DFT results

At the r2SCAN level, La2Pd3PtAgGa3 (Cm, no. 8) (remark: doubtful: it includes the strain energy of another functional's geometry) shows an energy of mixing from La2Pd4AgGa3 and La2Pt4AgGa3 in the P-4m2 structure of -4.247 meV/atom.